Computed values

Calculations on a Si atom (bonded to 3 O at 1.60 to 1.63 Å and 1 N at 1.80 Å; bonded to the added N; 1.3 Å into the amorphous SiO2 from the interface) at an O vacancy with added N (charge +2; spin moment 1 μB; 0.3 Å into the amorphous SiO2 from the interface) in a stack of monoclinic HfO₂(001)/amorphous SiO₂ stack with HSE06 (remark: one small model of the interface; includes a wider rearrangement of the stack; atoms move off their sites) yield a net charge on Si from ground-state IAO population analysis of 1.73 e.
With HSE06, we obtain for a Si atom (bonded to 1 O at 1.65 Å, 2 N at 1.72 to 1.73 Å and 1 Si at 2.30 Å; 1.4 Å from the defect's centre; 1.2 Å into the amorphous Si3N4 from the interface) at an O vacancy (charge 0; 0.2 Å into the amorphous SiO2 from the interface) in a stack of SiO2 on Si3N4 (remark: one small model of the interface) a net charge on Si from ground-state IAO population analysis of 1.17 e.
With HSE06, we obtain for a Si atom (bonded to 4 O at 1.57 to 1.74 Å; 2.3 Å from the defect's centre; 2.3 Å into the amorphous SiO2 from the interface) at interstitial H (charge +1; 1.2 Å into the amorphous SiO2 from the interface) in a stack of SiO₂ on (110)-oriented Si₀.₇₅Ge₀.₂₅ strained to match the silicon lattice (remark: one small model of the interface) a net charge on Si from ground-state IAO population analysis of 1.84 e.
Calculations on a Si atom (bonded to 4 N at 1.69 to 1.81 Å; 1.7 Å from the defect's centre; 3.0 Å into the amorphous Si3N4 from the interface at the N face (000-1) of GaN) at an N vacancy (charge +3; 4.0 Å into the amorphous Si3N4 from the interface at the N face (000-1) of GaN) in a stack of Si₃N₄ on the polar planes of GaN with HSE06 (remark: one small model of the interface) yield a net charge on Si from ground-state IAO population analysis of 1.51 e.
With HSE06, we obtain for a Si atom (bonded to 3 O at 1.61 to 1.66 Å and 1 Si at 2.41 Å; 1.3 Å from the defect's centre; 3.6 Å into the amorphous SiO2 from the interface at the Si face (0001) of 4H-SiC) at an O vacancy (charge +2; 2.7 Å into the amorphous SiO2 from the interface at the Si face (0001) of 4H-SiC) in a stack of SiO₂ on 4H-SiC(0001) and (000-1) (remark: one small model of the interface) a net charge on Si from ground-state IAO population analysis of 1.39 e.
With HSE06, we obtain for a Si atom (bonded to 1 H at 1.58 Å and 3 Si at 2.33 to 2.34 Å; bonded to the added H; 5.9 Å into the Si from the interface) at interstitial H (charge +1; 6.8 Å into the Si from the interface) in a stack of heteroepitaxial Si₀.₅Ge₀.₅ on Si(001) constrained to the substrate's in-plane lattice constant (remark: one small model of the interface) a net charge on Si from ground-state IAO population analysis of 0.23 e.